Simulation summary

compound, symmetry, case, method, remark, result
Ni2BeSi, Fm-3m, -, r2SCAN meta-GGA, -, net magnetization 0.00 Bohr magnetons per atom
α-SnSe, Pnma, "neutral Se vacancy, Se-rich", r²SCAN+rVV10, -, defect formation energy 2.47 eV
Mg4Cd8Zn3BeTe16, I-4, -, HSEsol, -, cell volume per atom 31.6 Å^3/atom
BaCaGa4O8, Imm2, -, "an optimally tuned hybrid (PBE-based, with a spin-orbit correction)", -, calculated energy difference ΔE_g between the smallest direct and fundamental band gaps using the optimally tuned (OT) hybrid 0.00 eV
Sb4Te2Se, R-3m, neutral Se vacancy (V_Se), r²SCAN+rVV10, -, change in net magnetic moment per vacancy 0.00 μB
wurtzite-derived Mg2SbN3, -, -, HSE06 hybrid DFT, -, net magnetization 0.00 Bohr magnetons per atom
Zr5Sn3C(11-22) slab, P63/mcm, -, r²SCAN+rVV10, -, E_vac − E_F 3.79 eV
Zr4CoCu, P4/mcc, -, r2SCAN meta-GGA, the magnetic order is undecided, largest local moment 0.20 μB; magnetisation μ_0M 0.00 T; abs(P(E_F)) 0.00 %; energetic preference for ferromagnetism over the lowest-lying alternative ordering 0.0 meV per magnetic atom
Pr3Cu4Sn4, Immm, -, r2SCAN meta-GGA, -, B_0 82 GPa
FeCo6, R-3, -, r2SCAN meta-GGA, -, E_f 0.00 eV/atom
Bi2GeSe4, R-3m, -, r²SCAN+rVV10, -, shear modulus G 24 GPa; Young's modulus E 60 GPa
Hf2AgN, Cmcm, -, r2SCAN meta-GGA, -, E_f -1.00 eV/atom
CuCdVO4, Cmcm, -, GGA-PBEsol, -, B_0 116 GPa
Sr4Sn3O10, I4/mmm, -, r2SCAN meta-GGA, no self-trapped carrier was found, E_ST (electron) 0.00 eV
TmPtCuSi2, I-4m2, -, r2SCAN meta-GGA, -, B_0 150 GPa
delafossite LuAgO2(01-12) slab, R-3m, -, r2SCAN meta-GGA, -, VBM depth below vacuum 5.30 eV